First-principles data

crystal, system, theory, remark, θ_tilt of the chains (vs surface normal) [deg]
bare (100)-oriented copper surface, "ordered monolayer of the thiol C10H5F17S (R-SH → RS* + ½ H2, R = 1H,1H,2H,2H-perfluorodecyl), surface density 2.63 molecules per nm², 1 in each cell", rev-vdW-DF2, this kind of calculation missed its lab check; without the metal adatoms that real thiolates bind; such tilts were far too large, 50
clean (-111) surface of monoclinic ZrO₂, "ordered monolayer of the carboxylic acid C11H5F17O2 (R-COOH → RCOO* + H*, R = 1H,1H,2H,2H-perfluorodecyl, H* on a surface anion), surface density 2.25 molecules per nm², 1 in each cell", rev-vdW-DF2, this kind of calculation missed its lab check; such tilts were far too large, 52